DFT results

At the hybrid DFT (HSE06) level, a phosphorus atom occupying a silicon lattice site complexed with a vacancy on the silicon sublattice (P_Si–V_Si) in 4H-CSi (4H polytype, charge -2, spin 1/2, on the hexagonal site of Si and the quasi-cubic site of Si, about C1 symmetry, nucleus: Si with 4 C at 1.83 to 1.90 Å, 1.83 Å from the atom with the most spin) (remark: the isotropic part lacks core polarization) shows an isotropic hyperfine constant a(²⁹Si) of 33.1 MHz and a ²⁹Si anisotropic hyperfine parameter b (with A∥ = a + 2b) of 0.85 MHz.